First-principles data

r2SCAN run on TiNiSi (C2/m, monoclinic) finished: average of the 16 shortest interatomic distances from the Ti site = 2.882 Å